Calculated properties

r2SCAN predicts that TiSi$_{3}$C$_{4}$ (Amm2) (-1% (001) biaxial strain) has a d$_{max}$ from C to its first coordination shell of 2.008 Å and a strain component in the direction normal to (001) of 0.838 %. HSE06 predicts that ordered Si$_{1.5}$Ge$_{0.5}$C$_{3}$ (Cm) (+1.5% (100) biaxial strain) has a d$_{max}$ from C to its first coordination shell of 1.944 Å and a strain component in the direction normal to (100) of -0.591 %. r2SCAN gives Co$_{2}$C (Pnnm) ([100] axis strained uniaxially by -1.2%) a d$_{max}$ from C to its first coordination shell of 1.885 Å and a mean lateral strain ε$_{lat}$ of 0.428 %. HSE06 predicts that CN (Pnnm) (-1.5% (010) biaxial strain) has a d$_{max}$ from C to its first coordination shell of 1.584 Å and a strain component in the direction normal to (010) of 0.849 %. r2SCAN predicts that Ge$_{5}$Si$_{2}$C (Cmm2) (at a pressure of 8 GPa) has a d$_{max}$ from C to its first coordination shell of 2.069 Å and a dilatation ΔV/V of -7.003 %. r2SCAN predicts that Ta$_{6}$C$_{5}$ (C2/m) (-2% (001) biaxial strain) has a d$_{max}$ from C to its first coordination shell of 2.231 Å and a strain component in the direction normal to (001) of 1.532 %. HSE06 predicts that Mg2C3 (C2/m) (+1.5% biaxial strain in the (100) plane) has a d$_{max}$ from C to its first coordination shell of 1.320 Å and a strain component in the direction normal to (100) of -1.472 %. r2SCAN predicts that AgC$_{2}$N$_{3}$ (Pnma) (+2% (001) biaxial strain) has a d$_{max}$ from C to its first coordination shell of 1.288 Å. r2SCAN gives Sn$_{3}$Si$_{5}$GeC$_{3}$ (Cm) (+3% (001) biaxial strain) a d$_{max}$ from C to its first coordination shell of 2.306 Å and a strain component in the direction normal to (001) of -0.941 %. r2SCAN+D3(BJ) predicts that CH5NO2 (Pc) (at 1 GPa) has a d$_{max}$ from C to its first coordination shell of 1.106 Å and a dilatation ΔV/V of -5.224 %. HSE06+D3 predicts that CClN (Pmmn) has a d$_{max}$ from C to its first coordination shell of 1.157 Å. r2SCAN gives monoclinic Ag$_{2}$CO$_{3}$ (at a pressure of 2.5 GPa) a d$_{max}$ from C to its first coordination shell of 1.296 Å and a dilatation ΔV/V of -4.483 %. r2SCAN predicts that ZrTa$_{2}$C (Cmmm) (-1% (001) biaxial strain) has a d$_{max}$ from C to its first coordination shell of 2.393 Å and a strain component in the direction normal to (001) of 0.487 %. HSE06+D3 gives C$_{3}$BrN (P2$_{1}$/m) (at a pressure of 3 GPa) a d$_{max}$ from C to its first coordination shell of 1.352 Å and a dilatation ΔV/V of -20.56 %. r2SCAN predicts that Ti$_{2}$V$_{3}$C$_{4}$ (C2/m) (at a pressure of 12 GPa) has a d$_{max}$ from C to its first coordination shell of 2.109 Å and a dilatation ΔV/V of -4.499 %. r2SCAN gives Sn$_{2}$Ge$_{4}$SiC (Fmm2) ([001] axis strained uniaxially by +1.6%) a d$_{max}$ from C to its first coordination shell of 2.238 Å and a mean lateral strain ε$_{lat}$ of -0.436 %.